Computed values

Task: estimate the r²SCAN result for pyrite-type osmium disulfide(100) surface (Pa3̄, No. 205).
Answer: surface energy σ 1.50 J m-2

Q: What does r²SCAN+U+rVV10 give for tetragonal Mo₃CuY₄Ba₈O₂₄ (I4/m, No. 87)?
A: The largest atom-resolved magnetic moment is 0.71 μB, the μ0M is 0.00 T and the energy of the lowest non-ferromagnetic order relative to the ferromagnetic state is -8 meV per magnetic atom.